DFT results

In3Sc4N7 [R3m], -4.5% uniaxial strain along [0001] | BEEF-vdW | computed direct gap Eg,dir 1.674 eV
LiIn3Mn4Sn4 [I4mm] | r²SCAN | density of states N(E) averaged over approximately EF ± 0.4 eV 0.425 states/eV per atom | DOS spin polarization near EF -18.89 % | maximum phonon frequency at Γ (simulation cell) 321.7 cm-1 | largest local magnetic moment (spin contribution) 3.930 μB
ZnTi2N [Cmcm] | PBEsol+DMFT | max. long-lived d moment (PM state) 0.152 μB | highest instantaneous on-site magnetic moment of the d electrons 1.640 μB | effective mass enhancement 1.204
Sn2Au2Ba [I4/mmm], on the lattice of BaAu2Ga2 | SOGGA | density of states N(E) averaged over approximately EF ± 0.2 eV 0.396 states/eV per atom
scandium oxysulfide [P-3m1] | PET-OMat-S+D3(BJ) (machine-learned potential) | c44 91.18 GPa | polycrystalline Poisson's ratio ν (Hill average) 0.276 | polycrystalline longitudinal elastic wave velocity vl 7.963 km/s | polycrystalline transverse sound velocity 4.431 km/s | θD from elastic constants 618.3 K
Fe4MnSc [F-43m] | MACE-MPA-0 (machine-learned potential) | bulk modulus B 128 GPa
NiBi2 [C2/m], at 1 GPa | PET-OMAD-S (machine-learned potential) | V/N 22.6 Å3/atom
CdZrCu4 [F-43m] | PET-OMat-S (machine-learned potential) (remark: without LO-TO splitting) | ω_max(Γ) 300 cm-1